Computed values

When HfZrO4 in P-4m2 (+0.5% biaxial strain in the (110) plane) is calculated with PBE, the strain normal to the (110) plane is -0.198 %. We ran PBEsol on Cu₂Ir in #139 (-1.5% isotropic strain within the (110) plane) (remark: doubtful) and found that its strain normal to the (110) plane is 1.719 %. We ran PBEsol on Cu₂Co in #139 (+2% isotropic strain within the (110) plane) and found that its strain normal to the (110) plane is -3.047 %. When chalcopyrite AlAgSe₂ (-1.5% isotropic strain within the (110) plane) is calculated with PBE, the strain normal to the (110) plane is 1.433 %. When tetragonal TiH₂ (+0.5% isotropic strain within the (110) plane) is calculated with PBEsol, the strain normal to the (110) plane is -0.802 %. We ran PBE on Hf3ZrO8 in P-4m2 (+2% biaxial strain in the (110) plane) and found that its strain normal to the (110) plane is -0.796 %. When ZnCu₂O₄ in #141 (+1% isotropic strain within the (110) plane) is calculated with PBE, the strain normal to the (110) plane is -0.996 %. We ran r²SCAN on Ru₂LaP₂ in #139 (+2.4% isotropic strain within the (110) plane) and found that its strain normal to the (110) plane is -0.925 %. When ScCo4Al8 in I4/mmm (+1.6% biaxial strain in the (110) plane) is calculated with PBEsol, the strain normal to the (110) plane is -0.923 %. When HfO₂ in #137 (-2% isotropic strain within the (110) plane) is calculated with PBE, the strain normal to the (110) plane is 0.779 %. We ran PBE on Ruddlesden-Popper Sr3Fe2O6 in I4/mmm (+2.4% biaxial strain in the (110) plane) and found that its strain normal to the (110) plane is -1.142 %. We ran r²SCAN on GeSiO₄ in #82 (-1.2% isotropic strain within the (110) plane) and found that its strain normal to the (110) plane is 0.599 %. When RhLaGe₃ in #107 (-3% isotropic strain within the (110) plane) is calculated with r²SCAN, the strain normal to the (110) plane is 2.891 %. We ran r²SCAN on Cd₂SO in #123 (-0.5% isotropic strain within the (110) plane) and found that its strain normal to the (110) plane is 0.464 %. We ran PBE on Al₂Ga₃InN₆ in #115 (-1.5% isotropic strain within the (110) plane) and found that its strain normal to the (110) plane is 1.553 %. We ran r²SCAN on AlB₃N₄ in #115 (-3% isotropic strain within the (110) plane) and found that its strain normal to the (110) plane is 1.887 %. When InSc₂YN₄ in #119 (-1.2% isotropic strain within the (110) plane) is calculated with PBE, the strain normal to the (110) plane is 0.687 %. When Al₂Au₂Th in #129 (-1.5% isotropic strain within the (110) plane) is calculated with r²SCAN, the strain normal to the (110) plane is 1.581 %. We ran PBEsol on Hg₄S₂TeSe in #115 (+3.6% isotropic strain within the (110) plane) and found that its strain normal to the (110) plane is -5.497 %. We ran PBE on Au₃Ni₅ in #139 (-1% isotropic strain within the (110) plane) and found that its strain normal to the (110) plane is 1.262 %. We ran PBEsol on TiCuRbN₂ in #115 (-1.6% isotropic strain within the (110) plane) and found that its strain normal to the (110) plane is 0.493 %. When Pd₅PtMn₂ in #123 (-1.6% isotropic strain within the (110) plane) is calculated with PBEsol, the strain normal to the (110) plane is 1.555 %. When Mg₂AuNi in #123 (-1% isotropic strain within the (110) plane) is calculated with PBE, the strain normal to the (110) plane is 1.697 %. We ran PBEsol on Ni₂LuB₂C in #139 (+2.4% isotropic strain within the (110) plane) and found that its strain normal to the (110) plane is -1.177 %. We ran r²SCAN on TiNbN2 in P4/mmm (+2.4% biaxial strain in the (110) plane) and found that its strain normal to the (110) plane is -0.883 %. We ran r²SCAN on Cd₂TeSe in #115 (-1.2% isotropic strain within the (110) plane) and found that its strain normal to the (110) plane is 1.651 %. When TiTaNbCo9 in P4mm (+3% biaxial strain in the (110) plane) is calculated with PBEsol, the strain normal to the (110) plane is -1.718 %. When Ru₂PbSrO₆ in #121 (-0.5% isotropic strain within the (110) plane) is calculated with PBEsol, the strain normal to the (110) plane is 0.446 %. We ran PBEsol on AlScN₂ in #123 (+1.6% isotropic strain within the (110) plane) and found that its strain normal to the (110) plane is -0.934 %. We ran PBEsol on SrCuNiAs2 in I-4m2 (+1.5% biaxial strain in the (110) plane) and found that its strain normal to the (110) plane is -1.356 %. We ran PBE on CuAu-ordered AlGaN₂ in #115 (-1.5% isotropic strain within the (110) plane) and found that its strain normal to the (110) plane is 1.511 %. When TaNaSO₂ in #123 (+1% isotropic strain within the (110) plane) is calculated with LDA, the strain normal to the (110) plane is -0.660 %.